Li3AuB4C4 (No. 10) | DFT (PBE) | DOS within ~0.4 eV of EF 0.074 states/eV per atom